- HfZr2TaS8, yttrium dopant on a zirconium site (Y_Zr) (site 1 of 2) in a sheet, 1 in 4: r2SCAN meta-GGA D(E) averaged from about 0.4 eV below to about 0.4 eV above EF 0.198 states/eV per atom
- Ga5NP3As [Imm2]: DFT-LDA (remark: doubtful: it includes the strain energy of another functional's geometry) ΔEf -0.33 eV per atom
- Co [Fm-3m], substitutional ruthenium atom (Ru_Co), 1 in 27: MACE-MPA-0 (machine-learned potential) substitutional energy 0.71 eV
- SiCO4 [C222_1], nitrogen dopant on an oxygen site (N_O) (site 1 of 2), 12.5% N: PBE+D3(BJ) M_tot per cell 1 μB, highest spin moment of any atom 0.295 μB
- (010) WMo3 surface [Cmmm], 4.4 Å film: DFT (PBEsol) average nearest-neighbor distance 2.548 Å, film thickness t from the outermost nuclear positions 2.055 Å, minimum atomic pair distance r_min 2.507 Å
- InSc3O6 [R3]: r2SCAN meta-GGA B0 186 GPa
- (11-20) Cr2SbTe surface [P-6m2], 4.0 Å film: HSEsol highest spin moment of any atom 3.735 μB
- (11-20) CoAg2Sn2 surface [P-6m2], 4.4 Å film: DFT (PBEsol) electron work function 4.40 eV